First-principles data

a 3-atom Zn cluster on bare α-Al2O3(0001) (lowest form found, unreacted with the surface) was studied in r2SCAN+rVV10 (remark: this method missed its lab check; may include a change of the surface itself; the flat form isn't level), where its energy to detach one atom as an isolated adatom equals 0.56 eV.

Co_4 cluster on TiN(111) with O at 100% of the next-layer N sites (minimum-energy configuration found, non-reacted with the surface) was studied in r2SCAN+rVV10 (remark: this method missed its lab check; rests on an intact structure that is metastable against reacting with the surface; an idealized termination), where its energy to detach one atom as an isolated adatom equals 0.67 eV.